First-principles data

Ca3Ga5 (P2_1/m, monoclinic), Zn atom occupying a Ga lattice site (Zn(Ga)) (site 1 of 3), 1 in 20
functional: DFT (PBEsol)
substitution energy: 0.53 eV

Y6ZnTe3S2 (C2/m, monoclinic), I atom occupying a Te lattice site (I(Te)) (site 1 of 2), 1 in 9
functional: r2SCAN meta-GGA
substitution energy: 1.02 eV

Hf5Ga2Sb (Fmmm, orthorhombic), As atom occupying a Sb lattice site (As(Sb)), 1 in 4
functional: PET-MAD-S 1.6 (machine-learned potential)
substitution energy: -0.53 eV

Hf5Zr2C3N4 (Cm, monoclinic), S atom occupying a N lattice site (S(N)) (site 3 of 4), 1 in 12
functional: MACE-MPA-0 (machine-learned potential)
substitution energy: 1.73 eV

Sr2AuCu (P2_1/m, monoclinic), Na atom occupying a Sr lattice site (Na(Sr)) (next to 3 Au and 4 Cu), 1 in 16
functional: r2SCAN meta-GGA
substitution energy: 0.68 eV

AlSb (F-43m), Li substituting for Al, 1 in 27
functional: r2SCAN+rVV10
remark: doubtful
substitution energy: 1.13 eV

Mg2ScZrAu2Ag2 (P-4m2, tetragonal), Ta atom occupying a Zr lattice site (Ta(Zr)), 1 in 4
functional: r2SCAN meta-GGA
substitution energy: 1.66 eV

LaSc2Zn (P4/mmm, tetragonal), Zr atom occupying a Sc lattice site (Zr(Sc)), 1 in 16
functional: r2SCAN meta-GGA
substitution energy: 0.31 eV

C14 TaCo2 (P63/mmc), Hf substituting for Co (site 1 of 2), 1 in 24
functional: r2SCAN+rVV10
substitution energy: 0.73 eV

Mg2NiCu3 (R-3m, rhombohedral), Ca atom occupying a Mg lattice site (Ca(Mg)), 1 in 8
functional: DFT (PBEsol)
substitution energy: -0.03 eV

Ta2N (P-31m), Mo substituting for Ta, 1 in 18
functional: r2SCAN meta-GGA
substitution energy: 1.06 eV

Mo3B2 (P4/mbm, tetragonal), As atom occupying a Mo lattice site (As(Mo)) (6-fold site), 1 in 18
functional: PET-OMat-S (machine-learned potential)
substitution energy: 3.09 eV

PuPt5 (F-43m, cubic), Ni atom occupying a Pt lattice site (Ni(Pt)) (6-fold site), 1 in 20
functional: DFT (PBEsol)
remark: not the ground state
substitution energy: 0.03 eV

YSc4In3N8 (P2/m), Lu substituting for Sc (site 2 of 2), 1 in 12
functional: HSE06 hybrid DFT
substitution energy: 0.37 eV

B4C (Cm), Ge substituting for C (site 1 of 3), 1 in 12
functional: vdW-DF-cx
remark: doubtful: it includes the strain energy of another functional's geometry
substitution energy: 2.07 eV

Sc2TiRh5B2 (P4/mbm, tetragonal), Ta atom occupying a Sc lattice site (Ta(Sc)), 1 in 8
functional: SOGGA
remark: doubtful: it includes the strain energy of another functional's geometry
substitution energy: 1.63 eV